* monoclinic HfO₂, Rh incorporated on the Hf sublattice (Rh_Hf), spin-polarized, total moment 0 μB at charge state -1 and 1 μB at charge state -2: r²SCAN (remark: such values missed their lab check) Franck–Condon energy E_FC in final charge state -1, from the ground-state geometry of initial charge state -2 1.34 eV, S_HR in charge state -1, from the geometry of charge state -2 33, effective phonon energy at charge -1, -1/-2 configuration coordinate 36 meV, Franck–Condon energy E_FC in final charge state -2, from the ground-state geometry of initial charge state -1 1.10 eV, S_HR in charge state -2, from the geometry of charge state -1 32, effective phonon energy at charge -2, -1/-2 configuration coordinate 29 meV
* an O vacancy near the interface of Al2O3 on Ga-terminated GaAs(001), 0.1 Å into the amorphous Al2O3 from interface 1, the upper cation-terminated (001) face of GaAs against Al2O3, total charge 0, reaction: the O vacancy + H2 → 2 H on its cations: r2SCAN+rVV10 + transition-state theory with a kT/h prefactor (remark: one path at one site in one model; not checked against measurements) log₁₀ of the forward reaction rate (s⁻¹) including zero-point energy at 125 °C 9.6, log₁₀ of the forward reaction rate (s⁻¹) including zero-point energy at 400 °C 11.2, log10(k_reverse [s⁻¹]) at 125 °C, incl. ZPE -4.3, log10(k_reverse [s⁻¹]) at 400 °C, incl. ZPE 3.0